Computed values

When Te (P3121) is measured, the work function is 4.73 eV (approximate, photoelectric threshold). We ran LDA on the (10$\bar{1}$1) face of trigonal Te in P3$_2$21 (t$_{film}$ = 5.3 Å) and found that its E$_{vac}$ − E$_F$ is 4.79 eV. We ran PBE on a 2D form of SnPbS$_2$ and found that its CBM depth below vacuum is 3.18 eV. We ran AM05 on a neutral Ge vacancy (next to 3 Ge and 1 Si) in SnSi3Ge4 in Pm (32-atom cell, from the pure elements) (remark: doubtful: it includes the strain energy of another functional's geometry) and found that its formation energy E$_f$ is 1.08 eV. When ordered AgInTe$_{0.5}$Se$_{1.5}$ in Fmm2 is calculated with MACE-MPA-0 (machine-learned potential), the formation energy per atom is -0.40 eV per atom. We ran EAM (force field) on the (0 1 0) face of CuAl$_2$ in Cmcm (t$_{film}$ = 11.7 Å) and found that its surface energy γ is 1.34 J/m². When the (100) surface of PdNiInSb in Pmn21 (3.6 Å film) is calculated with PBEsol, the calculated bandgap energy is 0.00 eV. We ran HSE06@PBE on the (11$\bar{2}$0) face of ZnLiSb in P6$_3$mc (t$_{film}$ = 8.7 Å) and found that its calculated direct gap E$_g$,dir is 1.379 eV. When the (10-10) surface of CoNi2Si6 in P-3m1 (9.8 Å film) is calculated with r²SCAN (remark: doubtful), the density of states within about 0.2 eV of the Fermi energy is 0.273 states/eV per atom. When the (0 1 0) face of ordered Hf$_{0.5}$Ti$_{0.5}$Si in Pmc2$_1$ (t$_{film}$ = 10.2 Å) is calculated with RPBE, the calculated bandgap energy is 0.00 eV. We ran PBEsol on ordered Sn$_{0.75}$Ge$_{0.25}$O$_2$ in P2/m and found that its calculated widest band gap in the vicinity of the Fermi level is 0.873 eV and its calculated energy of the lowest unoccupied state relative to the highest occupied state is 0.873 eV. When the (11$\bar{2}$0) face of SnPbSe$_2$ in R$\bar{3}$m (t$_{film}$ = 4.3 Å) is calculated with optB88-vdW, the calculated direct gap E$_g$,dir is 1.429 eV. When AlGa$_2$PAs$_2$ in Imm2 is calculated with PBEsol+D3(BJ), the mean atomic volume is 21.6 Å³ per atom. We ran PBEsol+D3 on the (100) surface of orthorhombic MgSiN2 in Pna21 (13.2 Å film) and found that its ionization potential (IP) is 4.68 eV. When an In atom occupying a Pd lattice site (In$_\text{Pd}$) in L10 AuPd (substituted fraction x = 1/16) is calculated with PBEsol, the density of states within about 0.4 eV of the Fermi energy is 0.589 states/eV per atom. When SiGe7 in P-43m is calculated with r²SCAN, the mean atomic volume is 22.5 Å³ per atom. When InMgBa$_2$Si$_2$ in Pmm2 is calculated with revPBE+D3(BJ), the density of states within about 0.4 eV of the Fermi energy is 0.471 states/eV per atom. When an In atom occupying a Mo lattice site (In$_\text{Mo}$) (12-fold site) in ordered TaMoS$_{2.5}$Te$_{1.5}$ in Cm (with 12.5% indium) is calculated with r²SCAN (remark: doubtful: the average over energy may be far from the value at the Fermi level itself, and can even change the other way), the density of states within about 0.4 eV of the Fermi energy is 0.368 states/eV per atom. When the (1 0 1) face of C16 NiZr$_2$ (t$_{film}$ = 4.1 Å) is calculated with PBE, the density of states within about 0.2 eV of the Fermi energy is 1.240 states/eV per atom. When the (001) surface of Sn3Ge in C2/c (6.0 Å film) is calculated with MACE-MPA-0 (machine-learned potential), the surface energy γ is 0.38 J/m². We ran PBEsol on the (1 1 0) face of Cu$_2$Co in I4/mmm (t$_{film}$ = 8.7 Å) and found that its E$_{vac}$ − E$_F$ is 4.67 eV. We ran SevenNet-0 (machine-learned potential) on a Sb atom occupying a Te lattice site (Sb$_\text{Te}$) in HfSTe in P3m1 (substituted fraction x = 1/9) (remark: doubtful: it includes the strain energy of another functional's geometry) and found that its substitutional energy is 1.26 eV. When ordered GaP$_{0.4}$Sb$_{0.6}$ in Imm2 is calculated with PET-MAD-S 1.6 (machine-learned potential), the K$_0$ is 58 GPa. When SnZrSr$_2$O$_6$ in Fm$\bar{3}$m is calculated with rigid-ion Morse (force field), the mean atomic volume is 13.9 Å³ per atom. When the (1 0 0) face of Cu$_4$Co in C2/m (t$_{film}$ = 7.3 Å) is calculated with PBEsol, the density of states within about 0.2 eV of the Fermi energy is 0.879 states/eV per atom, the spin polarization around the Fermi energy is -55.62 % and the maximum site-projected spin moment is 1.552 μ_B. When HfZrN2 in Pmma is calculated with r²SCAN, the formation energy per atom is -1.95 eV per atom. We ran rVV10 on a neutral Cl vacancy (V$_\text{Cl}$) in beta-MgCl$_2$ in P$\bar{3}$m1 (+1% biaxial strain in the (0001) plane, 27-atom supercell) and found that its mean outward NN displacement Δr around the defect is -0.036 Å and its maximum host-atom displacement is 0.051 Å. When TiNbRu2 in P4/mmm is calculated with PBEsol, the a-axis lattice constant is 3.057 Å, the c lattice constant is 6.313 Å, the density is 9.654 g/cm^3, the mean nearest-neighbour distance is 2.652 Å and the minimum interatomic distance is 2.627 Å. When Ni$_2$CeSiGe in I4mm is calculated with PBE, the formation energy per atom is -0.74 eV per atom. We ran LDA on Hg substituting for B (site 3 of 3) in Al2B3P5 in Cm (1 in 9) (remark: doubtful: it includes the strain energy of another functional's geometry) and found that its substitutional energy is 1.59 eV. When the (11-20) surface of RuIr in P-6m2 (4.1 Å film) is calculated with PBEsol, the density of states within about 0.2 eV of the Fermi energy is 1.695 states/eV per atom. We ran PBEsol on MnNi2Pd3Ge3 in Amm2 and found that its average distance between Ni and its 13 nearest neighbours is 2.763 Å. When CdAl2SO3 in R-3m is calculated with LDA, the effective mass of electrons is 0.25 m0.